DFT results

intermetallic MoRu2 in #12 was studied in r²SCAN, where its N(E) within ~0.2 eV of E_F equals 0.789 states/eV per atom.

Within PBEsol, a (1 0 0)-oriented surface of titanium iridium oxide (Ti2IrO5) in #12 (9.6 Å film) is found to have a N(E) within ~0.2 eV of E_F of 0.282 states/eV per atom and a highest spin moment of any atom of 0.000 Bohr magnetons.

Within r²SCAN, the (010) surface of WMoSiGe3 in Cm (4.9 Å film) is found to have a N(E) within ~0.2 eV of E_F of 0.414 states/eV per atom.

A (1 0 1)-oriented surface of intermetallic Ni2AuSn in #139 (8.8 Å film) was studied in r²SCAN, where its N(E) within ~0.2 eV of E_F equals 0.575 states/eV per atom.

Within HSE06, a film, in (001) orientation, of hafnium oxide (Hf2O) (about 8 Å thick, with Zr for the outermost Hf) is found to have a N(E) within ~0.2 eV of E_F of 0.523 states/eV per atom.

A (010) film of BaSr2FeO5 (about 12 Å thick (on the ordered crystal's own axes)) was studied in r²SCAN (remark: doubtful), where its N(E) within ~0.2 eV of E_F equals 0.041 states/eV per atom and its spin polarization near E_F equals 99.99 %.

The (10-10) surface of Ca2Cu3 in P-3m1 (10.6 Å film) was studied in PBEsol (remark: doubtful), where its N(E) within ~0.2 eV of E_F equals 0.625 states/eV per atom.

Within PBEsol, a film, in (100) orientation, of cobalt germanide (Co2Ge) (about 7 Å thick, with Ir for the outermost Co) is found to have a N(E) within ~0.2 eV of E_F of 1.263 states/eV per atom, a spin polarization near E_F of -53.42 % and a highest spin moment of any atom of 1.420 Bohr magnetons.

Within HSE06, a (1 0 1)-oriented surface of ordered Ti2Ge0.5Si0.5 in #124 (3.9 Å film) is found to have a N(E) within ~0.2 eV of E_F of 0.589 states/eV per atom.

Within r²SCAN, intermetallic Hf3Rh2NiGa3 in #189 is found to have a N(E) within ~0.2 eV of E_F of 0.476 states/eV per atom.

Within HSE06, a (11-20)-oriented surface of calcium bismuth sulfide (Ca2BiS) in #166 (6.0 Å film) (remark: doubtful) is found to have a N(E) within ~0.2 eV of E_F of 0.308 states/eV per atom.

Within PBEsol, a (0 0 1)-oriented surface of intermetallic Ti8Zn in #139 (3.9 Å film) is found to have a N(E) within ~0.2 eV of E_F of 1.131 states/eV per atom.